Simulation summary

formula	symmetry	system	method	remark	result
diamond (C)	-	Pt at a substitutional site (Pt<sub>C</sub>), net spin 1 μB at charge +1 and 0 μB at charge 0	HSE06	the spin is unsure; such values missed their lab check	emission FWHM at 0 K for hole capture in charge state 0 0.22 eV
w-AlN	-	Au substituting for Al (Au<sub>Al</sub>), net spin 1 μB at charge -1 and 0 μB at charge -2	DD-r²SCAN	such values missed their lab check	luminescence band width at 0 K for capture of an electron by the defect with charge -1 0.44 eV
4H-SiC	P63mc	P on Si's site next to a vacancy of Si, on the hexagonal site of Si and the quasi-cubic site of Si, net spin 3 μB at charge 0 and 2 μB at charge -1, in a metastable form at charge 0	r2SCAN	such values missed their lab check	luminescence band width at 0 K for capture of an electron by the defect with charge 0 0.34 eV; emission FWHM at 0 K for hole capture in charge state -1 0.34 eV
α-GaN	-	Ca–Mn defect pair (Ca<sub>Ga</sub>–Mn<sub>Ga</sub>), net spin 4 μB at charge -1 and 5 μB at charge -2	HSE06	the pair isn't bound at some charges; such values missed their lab check	emission FWHM at 0 K for hole capture in charge state -2 0.44 eV
α-quartz SiO<sub>2</sub>	-	C–vacancy defect pair (C<sub>O</sub>–V<sub>O</sub>), net spin 1 μB at charge +1 and 2 μB at charge 0	HISS	the spin is unsure; a lower electronic state was found; such values missed their lab check	emission FWHM at 0 K for hole capture in charge state 0 0.76 eV
β-Ga<sub>2</sub>O<sub>3</sub>	-	N–vacancy defect pair (N<sub>O</sub>–V<sub>O</sub>), on the O site with 4 Ga neighbours at a mean 2.01 Å and the O site with 4 Ga neighbours at a mean 2.01 Å, net spin 1 μB at charge +2 and 0 μB at charge +1, in a metastable form at charge +2	DD-r²SCAN	such values missed their lab check	luminescence band width at 0 K for capture of an electron by the defect with charge +2 0.57 eV
diamond cubic Si	Fd-3m	As on Si's site next to interstitial Ni, net spin 0 μB at charge +1 and 1 μB at charge 0	DD-r²SCAN	the pair isn't bound at some charges; depends on the cell's size; such values missed their lab check	luminescence band width at 0 K for capture of an electron by the defect with charge +1 0.04 eV; emission FWHM at 0 K for hole capture in charge state 0 0.04 eV
anatase TiO2	I41/amd	Bi on Ti's site, net spin 0 μB at charge +1 and 1 μB at charge 0	HSE06	one charge is never the lowest (negative U); the host also self-traps holes; such values missed their lab check	emission FWHM at 0 K for hole capture in charge state 0 0.60 eV
HfO<sub>2</sub>	Pca2<sub>1</sub>	C substituting for O (C<sub>O</sub>), on the O site with 3 Hf neighbours at a mean 2.10 Å, net spin 1 μB at charge +1 and 0 μB at charge 0, in a metastable form at charge +1	DD-r²SCAN	such values missed their lab check	luminescence band width at 0 K for capture of an electron by the defect with charge +1 0.50 eV; emission FWHM at 0 K for hole capture in charge state 0 0.52 eV
InGaZnO<sub>4</sub>	P2/m	Li–F defect pair (Li<sub>Zn</sub>–F<sub>i</sub>), with its cations ordered, net spin 2 μB at charge 0 and 1 μB at charge -1	HISS	the same atoms are lower as another defect; such values missed their lab check	luminescence band width at 0 K for capture of an electron by the defect with charge 0 0.60 eV
cassiterite (SnO<sub>2</sub>)	-	Mo substituting for Sn (Mo<sub>Sn</sub>), net spin 0 μB at charge +2 and 1 μB at charge +1	HISS	such values missed their lab check	luminescence band width at 0 K for capture of an electron by the defect with charge +2 0.53 eV
zincblende BN	-	B-on-N antisite defect (B<sub>N</sub>), net spin 2 μB at charge 0 and 1 μB at charge -1	DD-r²SCAN	the spin is unsure; such values missed their lab check	luminescence band width at 0 K for capture of an electron by the defect with charge 0 0.75 eV; emission FWHM at 0 K for hole capture in charge state -1 0.71 eV